Calculated properties

PBEsol ΔSCF on r²SCAN+rVV10 geometries gives a surface Ga atom (bonded to 3 As, and to F of the adsorbate; 0.4 Å below the adsorbate-free surface's top heavy atom) beside reacted XeF2 (split into Xe (with no bond to the surface), F (on Ga) and F (on As)) on bare In0.5Ga0.5As(110) (coverage 0.69 per nm²) (remark: its lab check passed, but had no case like this; the alloy is an ordered stand-in; other products may be lower) a core-level Ga 2p3/2 binding-energy shift (relative to the substrate's own line) of -0.13 eV.